- cubic spinel Ge₃N₄: SevenNet-0 (machine-learned potential) E_form -0.01 eV atom⁻¹; vs observed: Ge3N4 (phase not stated): formation enthalpy = -65.3 kJ/mol, or -0.0967 eV/atom (298 K)
- YLu2Cd3 (P-3m1): PBEsol atomic volume 24.1 A^3/atom
- SnPb₂GeP₄ (#82): mBEEF (remark: doubtful: it relaxed to a cell whose proportions differ from the given one's by over 8%) E_form 0.15 eV atom⁻¹
- TeS (#1), (001) biaxial strain, ε = -2%: optPBE-vdW atomic volume 29.1 A^3/atom
- Mn₃Ti₅Ge₄ (#12): PET-OMat-S (machine-learned potential) E_form -0.53 eV atom⁻¹
- AlGaSb2 (R3m), 1 + 1 superlattice: PBEsol atomic volume 28.9 A^3/atom
- SnAgLa (#216): r²SCAN Poisson's ratio νH in the Hill approximation 0.308, speed of sound (longitudinal, polycrystalline) 3.831 km s⁻¹, transverse wave speed cT in a polycrystalline solid 2.018 km s⁻¹, θD^el 220.4 K
- tetragonal SiS₂ (#122), (100) biaxial strain, ε = +0.8%: PBEsol energy relative to the unstrained structure 0.606 meV/atom, avg. in-plane stress (+ = tension) 0.559 GPa
- NbLu₂PO₈ (#111): r²SCAN largest normal-mode wavenumber at the simulation cell's Brillouin-zone center 932.6 1/cm
- NiPtSi (#156), +3.6% [11̄00] uniaxial strain: r2SCAN+SOC DOS within ~0.2 eV of EF 0.393 states/eV per atom, energy relative to the unstrained structure 9.656 meV/atom, stress along the uniaxial loading direction (positive for tension) 6.194 GPa
- ScLaO₃ (#187): r²SCAN largest normal-mode wavenumber at the simulation cell's Brillouin-zone center 656.0 1/cm
- GaRuSr₂O₆ (#225): HSE06 (remark: not the ground state) me* 1.12 mₑ
- PbSnGe₂Si₈ (#1), (010) biaxial strain, ε = -1.2%: r²SCAN (remark: without LO-TO splitting) highest optical phonon frequency at Γ 514 1/cm
- Mo₂TiN (#129): HSE06 (remark: without LO-TO splitting) highest optical phonon frequency at Γ 652 1/cm
- Rh4SbAs3Se4 (R3): optB86b-vdW calculated E_gap 0.69 eV
- AlPd₆Y (#123): optB88-vdW DOS within ~0.2 eV of EF 0.685 states/eV per atom